Calculations on an O atom (bonded to 3 Ga at 1.83 to 1.93 Å) in amorphous Ga-Zn oxide (Ga:Zn = 2:1) (defect-free, quenched sample 2) with r2SCAN with semicore states (remark: such values missed their lab check; a learned potential made the glass) yield a quadrupole coupling C_Q of ¹⁷O of 3.61 MHz.
With r2SCAN, we obtain for an O atom (bonded to 4 In; 3.45 Å from the defect) at interstitial H (charge -1; as a hydroxyl; nearest metals In at 2.8 Å, In at 2.8 Å, In at 2.9 Å, In at 3.0 Å and In at 3.1 Å) in amorphous In-Ga-Zn-O (In:Ga:Zn = 2:1:1) (remark: such values missed their lab check; a learned potential made the glass; it may ionize in a larger cell; metals trap two of the electrons, and in HSE06 such forms are almost never as stable as charge +1; includes a lasting rearrangement of the glass) a quadrupole coupling C_Q of ¹⁷O of -2.05 MHz and a field-gradient asymmetry η of 0.44.